Computed values

ordered Sc<sub>0.25</sub>Ga<sub>0.5</sub>Al<sub>0.25</sub>N (P3m1), -4.5% (0001) biaxial strain by LDA => theoretical direct band gap 2.788 eV
CsNa2BiBr6 (R3) by r2SCANh => theoretical direct band gap 4.571 eV